Simulation summary

According to harmonic transition-state theory on optB88-vdW//rev-vdW-DF2, splitting of Ir(CH₂CHCH)(CO)₃* into Ir(CO)₃* + CH₂CHCH* on the mixed aluminum/iridium-terminated IrAl(110) surface (remark: the same calculation in rev-vdW-DF2 missed its lab check on barriers) has a log₁₀ of the forward rate constant kf (s⁻¹) at 200 °C of 8.4, a log₁₀ of the forward rate constant kf (s⁻¹) at 300 °C of 8.9, a log₁₀ of the forward rate constant kf (s⁻¹) at 400 °C of 9.4 and a common logarithm of the rate constant of the back reaction in s⁻¹ per site, at 300 °C and unit coverages of 5.4.
According to HSE06, an O self-interstitial next to a C substitutional on Si in low quartz (O₂Si) (charge -1, spin 1/2, about C1 symmetry, nucleus: Si with 5 O at 1.64 to 1.84 Å, 1.64 Å from the atom with the most spin) (remark: this charge is never the stable one; the isotropic part lacks core polarization) has a ²⁹Si HFC Axx (principal value of smallest magnitude) of 45.0 MHz, an intermediate-magnitude principal value of the ²⁹Si hyperfine tensor of 48.0 MHz and a largest-magnitude principal value of the ²⁹Si hyperfine tensor of 48.6 MHz.
At the HSE06 on r2SCAN geometries level, Sn on N's site at the inversion domain boundary of the type IDB* on (10-10) in AlN (P63mc) (charge -1) (remark: not checked against measurements) shows an E_seg at the site nearest the fault plane, negative for binding of 0.125 eV and a minimum segregation energy among sites near the fault, negative if attractive of -0.013 eV.
At the DD-RSH-CAM level, a Mo substitutional on Si in hafnon (HfO₄Si) shows a shortest Mo–O bond length, q = +2 of 1.72 angstrom, a Mo off-site displacement, q = +2 of 0.00 angstrom, a shortest Mo–O bond length, q = +1 of 1.77 angstrom, a Mo off-site displacement, q = +1 of 0.00 angstrom, a shortest Mo–O bond length, q = 0 of 1.84 angstrom and a Mo off-site displacement, q = 0 of 0.00 angstrom.
At the r2SCAN + T-matrix and Boltzmann transport level, a W substitutional on C in 4H-CSi (#186) (4H phase, hexagonal carbon site, charge state 0, W displaced on relaxation as in a vacancy-interstitial pair, defect density 1e20 cm^-3) (remark: this method missed its lab check) shows a lattice thermal conductivity perpendicular to the c axis at 300 K of 103 W m⁻¹ K⁻¹ and a lattice contribution to the thermal conductivity in the c direction at 300 K of 95.9 W m⁻¹ K⁻¹.
According to RPBE-D3//r2SCAN+rVV10, HfCl₄ on the fully Si–F terminated Si(111) surface (intact molecule, surface coverage 0.87 nm^-2) (remark: not checked against measurements; an idealized termination; at best metastable, as a reacted form is lower in r2SCAN+rVV10) has an adsorption energy (negative if bound) of -0.27 eV.
According to transition-state theory on optB88-vdW//r2SCAN+rVV10, the reaction [C6H15O3Si]* + Ru(chd)(CO)3 → [C6H15O3Si]Ru(chd)(CO)2* + CO (Ru(chd)(CO)3 = tricarbonyl(1,3-cyclohexadiene)ruthenium) at a full inhibitor layer of trimethoxy(propyl)silane (bound by Si(nPr)(OMe)3 → SiC6H15O3* + ½ H2; 1.9 per nm²) on clean (0001) surface of ruthenium (1.57 nm² slab cell, gas phase at 10 Pa) (remark: not checked against measurements; with estimated vibrations) has a common logarithm of the net per-site reaction rate in s⁻¹ at 150 °C, competition from other reactions ignored of -16.9, a common logarithm of the net per-site reaction rate in s⁻¹ at 250 °C, competition from other reactions ignored of -14.5 and a common logarithm of the net per-site reaction rate in s⁻¹ at 350 °C, competition from other reactions ignored of -12.7.
At the ωB97M-V/SMD//B3LYP-D4 level, the breaking of the Si-N bond by F⁻(aq) in silicon nitride modeled as the cluster Si(NHSiH₃)₂(NH₂)-NHSiH₃ (3 added explicit waters, c(etchant) = 1 mol/L, along the associative path) (remark: this method missed its lab check; the change with temperature is unreliable; ωB97M-V's Si-N barriers are far below those from measured etch rates) shows a free energy of activation ΔG_act (80 °C, max. rise from reactants or any prior minimum) of 89.7 kJ/mol and a common logarithm of the transition-state theory (TST) rate per bond per second in 1 molar etchant at 80 °C of -0.4.
At the HSE06 level, Si on Ga's site near the interface of amorphous Al2O3 on amorphous InGaZnO4 (2.1 Å into the amorphous InGaZnO4 from interface 1) (remark: one site in one model; shallow levels aren't counted) shows an equilibrium charge state over the entire bandgap of amorphous InGaZnO₄ of 1 e.
At the ωB97M-V//ωB97X-D3(BJ) level, the gas-phase dissociation GeMe3(NEt2)⁺ → GeMe3⁺ + NEt2 (remark: not checked against measurements) shows a dissociation energy at 0 K of 2.34 eV.
At the r2SCAN+rVV10 level, single Hf atom on freestanding InSe monolayer with one Se vacancy in the top Se layer (at the saddle point for penetration through the sheet) (remark: the highest hop lies on one face, not in the crossing) shows a vertical displacement from the sheet midplane, upward positive of 3.15 angstrom, a Bader charge on the Hf atom of 1.36 e, a closest Hf–Se distance of 2.47 angstrom, a closest Hf–In distance of 2.83 angstrom and a distortion energy of the sheet of 2.68 eV.
According to ωB97M-V/SMD//B3LYP-D4 with no outer waters, aqueous [Hg(C3H4N2)(OH)(H2O)]⁺ (T-shaped, singlet, ligand bound by 1 ring N, protonated at ring N; ligand, in any protonation state: pyrazole) has a Hg–N(ring) WBI of 0.37 and a Hg–OH Wiberg bond index of 0.48.
At the DD-PBE0 on r2SCAN geometries level, amorphous Si₃N₄ with one added Mg atom (lowest-energy site per supercell, averaged over supercells) (remark: not checked against measurements; a learned potential made the glass; the guest binds to a flaw of the glass in some cells; a charge between them is left out, as it didn't stay on the guest) shows an E(+2/0) - E_VBM of 2.27 eV.
At the PBE0-D3(BJ)//ωB97X-D3(BJ) level, gaseous Zr(NEtMe)3 (name: tris(ethylmethylamido)zirconium) (remark: not checked against measurements) shows an IE_v of 5.13 eV and an adiabatic ionisation energy to the rearranged cation of 4.71 eV.
At the r2SCAN+rVV10 level, W(110) with Au in a quarter of its top layer (remark: the added element's arrangement is assumed) shows an εd (surface-layer Au, EF = 0) of -4.18 eV and an εd (surface-layer W, EF = 0) of -0.02 eV.
At the r²SCAN level, Al-terminated C2/m CuAl(001) with 8.2 O atoms per nm², deposited at random and annealed (mean of 2 samples, cut with its top layer 0.22 Å above the next (Al) layer, termination variant 1, 146 Å² surface cell, cell with β = 125°) (remark: not checked against measurements; the bare face reconstructs in this cell) shows a fraction of reflected electrons with conserved in-plane wavevector of 0.30 and an interband reflection probability of electrons of 0.59.
According to HSE06 ΔSCF on r2SCAN geometries, a Sb substitutional on N in β-N₄Si₃ (#176) (charge +2, on the N site with 3 Si at 1.73 Å, atom: N with 3 Si at 1.86 Å and 1 Sb at 2.33 Å, 2.3 Å from the defect) (remark: such values missed their lab check) has a N 1s BE shift referenced to the same crystallographic site in the pristine host of 2.35 eV and a N 1s core-level binding energy shift relative to the average over N sites in the perfect crystal of 2.05 eV.
According to ωB97M-V/SMD//B3LYP-D4, the aqueous cleavage of the B-N bond of B(OH)2-NHBH2 (a cluster model of boron nitride) by HF with H3O⁺ (associative mechanism, 3 additional explicit waters, preformed etchant complex at 1 mol/L) (remark: this method missed its lab check; in ωB97M-V/SMD it lies below a neighboring minimum, so is no barrier from that side) has a G_rel of the 2nd TS (H transfer, 25 °C, reference: reactants at infinite separation) of 32.0 kJ/mol.
At the rev-vdW-DF2 level, the Ta(110) slab with a single Ge-for-Ta substitution at 4.6 Å depth (remark: this method missed its lab check on pure metals) shows an E_sub (Ge replacing Ta, solid Ge and Ta as references) of -0.36 eV.
At the r2SCAN+rVV10 level, a β-Ga₂O₃ film (C2/m phase, (001) orientation, free-standing, 6 cation layers) (planes indexed in a 12.2 × 3.0 × 5.8 Å lattice, (2×1) surface mesh, loading of 4 HF/37 Å² on each face) (remark: not checked against measurements) shows a mean QTAIM charge of surface O with 3 nearest-neighbour cations of -1.29 e, an average bond length d_avg of surface O coordinated to 4 metal atoms of 2.01 angstrom, a mean QTAIM charge of surface O with 4 nearest-neighbour cations of -1.31 e, a mean cation–OH bond distance for 2-fold coordinated OH at the surface of 1.90 angstrom, an average Bader charge on surface OH groups coordinated to 2 metal atoms of -0.61 e and a mean net charge (Bader) on surface H₂O with no bonded cation neighbours of 0.08 e.
At the ωB97X-D3(BJ) level, gaseous CoHF⁺ (triplet, cation of: fluorohydridocobalt) shows a net atomic charge of cobalt in the Hirshfeld scheme of 0.98 e, a net atomic charge of hydrogen in the Hirshfeld scheme of 0.15 e, a net atomic charge of fluorine in the Hirshfeld scheme of -0.12 e, a Hirshfeld spin on Co of 2.12, a Hirshfeld spin on H of -0.25 and a Hirshfeld spin on F of 0.13.
At the r2SCAN+rVV10 level, methoxo(methyl)bis(methylcyclopentadienyl)hafnium adsorbed on a full inhibitor layer of butylphosphonic acid (bound by BuPO3H2 → PC4H10O3* + ½ H2; 5.4 per nm²) on clean (111) surface of copper (surface cell area 1.48 nm²) (remark: not checked against measurements) shows an adsorption energy for molecular (undissociated) adsorption, negative if favourable of -0.56 eV.
At the rev-vdW-DF2 level, CH2C(C)CH adsorbed on Mo(111) shows a Bader net charge Q_ads of -1.94 e, a work function change upon adsorption at one adsorbate per 1.2 nm² of -0.20 eV and a top harmonic vibrational frequency of the adsorbed species of 2989 cm⁻¹.
At the HSE06 level, a La substitutional on Al in Al₇InN₈ (#8) (atomically ordered alloy, substitution at the 2a Wyckoff site, 4 neighbouring N atoms, average site–N distance 1.91 Å, atoms exchanged with the pure elements) (remark: a hybrid suits this metal reservoir poorly; not checked against measurements) shows a formation energy (EF = Eg/2) of 2.37 eV, a lowest-formation-energy charge state at midgap of 0.00 e, a formation energy in the +1 charge state with the Fermi level at the valence band maximum of 2.01 eV and a formation energy in the 0 charge state with the Fermi level at the valence band maximum of 2.37 eV.